DFT (r2SCAN) predicts that RbAgTe in No. 187 has a lowest optical phonon frequency at Γ (imaginary shown as negative) of 62.68 cm-1, an average lattice thermal conductivity at 300 K of 1.425 W/(m·K), a basal-plane (⊥ c) lattice thermal conductivity at T = 300 K of 1.764 W/(m·K), a lattice thermal conductivity κL along c at 300 K of 0.746 W/(m·K) and an average lattice thermal conductivity of the isotopically pure crystal at 300 K of 1.437 W/(m·K). GFN1-xTB (tight binding) gives Sn3Ge8Si in No. 156 a lowest optical phonon frequency at Γ (imaginary shown as negative) of 25.52 cm-1. HISS+SOC gives NaBiHf2O6 in No. 44 (-2% uniaxial strain parallel to [001]) a lowest optical phonon frequency at Γ (imaginary shown as negative) of 49.94 cm-1. DFT (r2SCAN) predicts that MgZn5O6 in No. 164 (+1% uniaxial strain parallel to [0001]) has a lowest optical phonon frequency at Γ (imaginary shown as negative) of 66.46 cm-1, a mean clamped-ion dielectric constant of 4.407 and a n_avg (long-wavelength limit, mean over directions) of 2.099. DFT (LDA) predicts that CuZnBi in F-43m (on the lattice of CuSnBi) has a lowest optical phonon frequency at Γ (imaginary shown as negative) of 21.36 cm-1. CHGNet 0.3.0 (machine-learned potential) predicts that WPt3 in No. 221 has a lowest optical phonon frequency at Γ (imaginary shown as negative) of 52.40 cm-1. PET-OMAD-S (machine-learned potential) gives Ti2TaN3 in No. 139 a lowest optical phonon frequency at Γ (imaginary shown as negative) of -68.08 cm-1. vdW-DF-cx gives MgPdZn2 in No. 123 a lowest optical phonon frequency at Γ (imaginary shown as negative) of 112.6 cm-1. PET-MAD-S 1.6+D3(BJ) (machine-learned potential) predicts that Mg2Cd3S3Se2 in R3m (+1.5% biaxial strain in the (0001) plane) has a lowest optical phonon frequency at Γ (imaginary shown as negative) of 28.83 cm-1. PET-OMAD-S (machine-learned potential) predicts that Ti4CSb2N in P-3m1 has a lowest optical phonon frequency at Γ (imaginary shown as negative) of 82.04 cm-1. DFT (PBEsol) gives thallium tetrafluoroaluminate in No. 123 a lowest optical phonon frequency at Γ (imaginary shown as negative) of 12.20 cm-1. SevenNet-0 (machine-learned potential) predicts that Ba3Hf2PbO9 in P-3m1 has a lowest optical phonon frequency at Γ (imaginary shown as negative) of 77.15 cm-1. DFT (r2SCAN) predicts that B2NP in No. 156 (ε_biax = +3% in the (10-10) plane, all other strains zero) has a lowest optical phonon frequency at Γ (imaginary shown as negative) of 294.0 cm-1. PET-MAD-S 1.6 (machine-learned potential) gives Ti2PtPdGa2 in No. 187 (under an applied pressure of 16 GPa) a lowest optical phonon frequency at Γ (imaginary shown as negative) of 74.62 cm-1. DFT (r2SCAN) gives HfIrGe2 in No. 129 a lowest optical phonon frequency at Γ (imaginary shown as negative) of 82.10 cm-1. PET-OMAD-S (machine-learned potential) gives TiSi3C4 in No. 160 a lowest optical phonon frequency at Γ (imaginary shown as negative) of 109.2 cm-1. DFT (PBEsol) predicts that CdCuTeF in No. 129 has a lowest optical phonon frequency at Γ (imaginary shown as negative) of 40.45 cm-1. hybrid DFT (HSE06) gives ordered Ge1.5Si1.5C in No. 25 (under an applied pressure of 1.5 GPa) a lowest optical phonon frequency at Γ (imaginary shown as negative) of 92.13 cm-1. DFT (r2SCAN) gives Pd4Mg3In5 in No. 215 a lowest optical phonon frequency at Γ (imaginary shown as negative) of 83.02 cm-1. DFT (r2SCAN) predicts that CrSbF6 in R-3 (remark: doubtful: it relaxed to a cell whose proportions differ from the given one's by over 8%) has a lowest optical phonon frequency at Γ (imaginary shown as negative) of 114.8 cm-1. SevenNet-l3i5 (machine-learned potential) gives perovskite cadmium metastannate a lowest optical phonon frequency at Γ (imaginary shown as negative) of 40.50 cm-1. DFT (PBEsol) gives Ta2Nb5 in R-3m a lowest optical phonon frequency at Γ (imaginary shown as negative) of 89.79 cm-1. DFT (r2SCAN) gives MgIn2HfO6 in No. 146 (-1.5% uniaxial strain parallel to [11-20]) a lowest optical phonon frequency at Γ (imaginary shown as negative) of 124.5 cm-1. DFT (r2SCAN) gives ordered Cd0.25Zn0.75S0.5Te0.5 in No. 6 a lowest optical phonon frequency at Γ (imaginary shown as negative) of 45.65 cm-1.